DFT results

We ran HSE06 on FrLiMgTe2 (space group No. 119) and found that its computed E_gap is 3.1 eV.
When AgAlLaY (space group No. 99) is calculated with r²SCAN+SOC, the computed E_gap is 0.0 eV.
When the (100) surface of HfNbSn (space group No. 139) (4.0 Å thin film) is calculated with HSE06, the computed E_gap is 0.0 eV.
We ran HSE06 on the (010) surface of CdSbO2Cl (space group P21/m) (8.0 Å film) and found that its computed E_gap is 3.5 eV.
When the (0001) surface of Ni2PtSn4 (space group No. 166) (8.9 Å thin film) is calculated with HSE06, the computed E_gap is 0.0 eV.
We ran SG4 on AsIn5P2Sb2 (space group No. 44) and found that its computed E_gap is 0.0 eV.
We ran optB88-vdW on the (100) surface of NbMoN (space group P4/nmm) (12.3 Å film) and found that its computed E_gap is 0.0 eV.
We ran HSEsol+SOC on the (001) surface of Al8Ir2W (space group No. 71) (5.5 Å thin film) and found that its computed E_gap is 0.0 eV.
We ran PBEsol+D3(BJ) on the (100) surface of AlBaGa (space group No. 129) (6.7 Å thin film) and found that its computed E_gap is 0.0 eV.
We ran HISS+SOC on the (100) surface of BiBrCa4Te2 (space group No. 139) (15.7 Å thin film) and found that its computed E_gap is 1.7 eV.
We ran HSE06+D3 on Se2Te (space group No. 5) and found that its computed E_gap is 1.6 eV.
When GeSc2SiTi2 (space group No. 74) is calculated with MS-PBEl, the computed E_gap is 0.0 eV.